crystal; case; method; remark; result
Si-substituted GaN (P63mc, N-site dopant fraction 6.25%, dopant concentration 2.7×10²¹ cm⁻³); neutral dopants arranged periodically, fixed undoped r2SCAN cell, without spin-orbit interaction; HSE06 on r2SCAN geometries; not checked against measurements; "band velocity relative to the undoped band's (corrected for the array's band folding, valence band, at the level that one hole per dopant would reach) 0.97; spectral weight kept by the unfolded band (valence band, at the level that one hole per dopant would reach) 56 %; share of the band on Si (valence band, at the level that one hole per dopant would reach) 0.1 %; share of the band on the replaced atom before doping (valence band, at the level that one hole per dopant would reach) 4.8 %"
GaAs (F-43m) with Si on 3.7% of the Ga sites (8.1×10²⁰ cm⁻³); periodic array of neutral dopants, at the undoped r2SCAN lattice, no spin-orbit coupling; TASK on r2SCAN geometries; not checked against measurements; "band velocity relative to the undoped band's (corrected for the array's band folding, at the Fermi surface) 1; spectral weight kept by the unfolded band (at the Fermi surface) 80 %; share of the band on Si (at the Fermi surface) 8.8 %; share of the band on the replaced atom before doping (at the Fermi surface) 2.3 %"
InGaZnO₄ (space group R3m) doped with 1.4×10²¹ cm⁻³ W on 11.1% of the Ga sites; Ga/Zn layer-ordered crystal, periodic neutral dopants on Cs sites, pristine r2SCAN cell, no SOC; LAK on r2SCAN geometries; "not checked against measurements; another form is close in energy, and other methods may prefer it"; "band velocity relative to the undoped band's (corrected for the array's band folding, at the Fermi surface) 0.96; spectral weight kept by the unfolded band (at the Fermi surface) 93 %; share of the band on W (at the Fermi surface) 3.9 %; share of the band on the replaced atom before doping (at the Fermi surface) 1.9 %"
3C-SiC:Al (F-43m, 1.56% of C sites, [Al] = 7.6×10²⁰ cm⁻³); neutral dopants arranged periodically, fixed undoped r2SCAN cell, without spin-orbit interaction; LAK on r2SCAN geometries; not checked against measurements; "band velocity relative to the undoped band's (corrected for the array's band folding, valence band, at the level that one hole per dopant would reach) 0.86; spectral weight kept by the unfolded band (valence band, at the level that one hole per dopant would reach) 80 %; share of the band on Al (valence band, at the level that one hole per dopant would reach) 0.5 %; share of the band on the replaced atom before doping (valence band, at the level that one hole per dopant would reach) 1.1 %"
β-Ga₂O₃ (C2/m) with 4.17% B occupancy of the Ga sublattice (N_B = 1.6×10²¹ cm⁻³); neutral dopant in a periodic supercell, site coordinated by 4 O, undoped r2SCAN lattice parameters, Cs site symmetry, without SOC; TASK on r2SCAN geometries; "not checked against measurements; another form is close in energy, and other methods may prefer it"; "band velocity relative to the undoped band's (corrected for the array's band folding, conduction band, at the level that one electron per dopant would reach) 0.98; spectral weight kept by the unfolded band (conduction band, at the level that one electron per dopant would reach) 93 %; share of the band on B (conduction band, at the level that one electron per dopant would reach) 0.5 %; share of the band on the replaced atom before doping (conduction band, at the level that one electron per dopant would reach) 2.2 %"
B-doped Ge (Fd-3m, 2.0×10²⁰ cm⁻³, 0.463 at.% substitutional B); neutral dopants on a regular lattice, r2SCAN cell of the dopant-free crystal, SOC off, L valley used for the CBM; TASK on r2SCAN geometries; not checked against measurements; "band velocity relative to the undoped band's (corrected for the array's band folding, at the Fermi surface) 0.99; spectral weight kept by the unfolded band (at the Fermi surface) 100 %; share of the band on B (at the Fermi surface) 0.4 %; share of the band on the replaced atom before doping (at the Fermi surface) 0.5 %"
substitutionally doped 2H-WSe₂ (P63/mmc, As on Se, site fraction 6.25%, N_As = 2.0×10²¹ cm⁻³); neutral dopants periodically arranged in the layered bulk, cell fixed to the undoped r2SCAN+rVV10 one, spin-orbit interaction omitted; TASK on r2SCAN+rVV10 geometries; not checked against measurements; "band velocity relative to the undoped band's (corrected for the array's band folding, at the Fermi surface) 1.03; spectral weight kept by the unfolded band (at the Fermi surface) 85 %; share of the band on As (at the Fermi surface) 6.8 %; share of the band on the replaced atom before doping (at the Fermi surface) 1.5 %"